DFT results

We ran r²SCAN on the monoclinic Mg2SbN3(10-1) surface (C2/m) and found that its surface energy γ is 1.2 J/m2.

When orthorhombic rubidium copper hafnium telluride RbCuHfTe3 (Pnma) is calculated with HSE06, the theoretical smallest direct band-gap energy Eg,dir is 0.59 eV, the theoretical band-gap energy (incl. SOC) is 0.39 eV, the mass per unit volume is 6.29 g/cm³ and the energy relative to competing phases is 12 meV atom⁻¹.